formula	case	theory	remark	quadrupole coupling C_Q of ⁷¹Ga [MHz]
a-InGaZnO₄ (cooling rate 3 K/ps)	Ga atom (bonded to 4 O; 3.73 Å from the defect) at interstitial H (charge -1; as a hydroxyl; nearest metals Ga at 2.4 Å, Ga at 2.4 Å, In at 2.6 Å, In at 2.7 Å and In at 2.9 Å)	HSE06 on r²SCAN geometries	such values missed their lab check; a learned potential made the glass; metals trap two of the electrons, and in HSE06 such forms are almost never as stable as charge +1; the sign means little, as η is near 1	-19.1